DFT results

wurtzite Al0.67Sc0.33N containing 8.33 at.% boron relative to total cations, (0001) film, -2% epitaxial strain, one Al28Sc16B4N48 SQS supercell by LDA (remark: not checked against measurements) → unit-cell dimension a 3.165 angstrom, lattice constant c 4.971 angstrom
ZB InP by GGA-PBEsol → length of lattice vector a 5.932 angstrom; vs expt.: a = 5.87 Å (cubic, single crystal)
(Zn, Si)-codoped Al0.75Sc0.25N in the rocksalt structure (2.08% and 2.08% of cation sites, respectively), fully relaxed Al34Sc12SiZnN48 supercell, one special quasi-random structure by r²SCAN (remark: not checked against measurements) → unit-cell dimension a 4.177 angstrom
γ''-NbNi3 (space group No. 139) by r²SCAN → length of lattice vector a 3.606 angstrom, lattice parameter c 7.414 angstrom; vs expt.: a = 3.624, c = 7.406 Å (γ'' (body-centred tetragonal))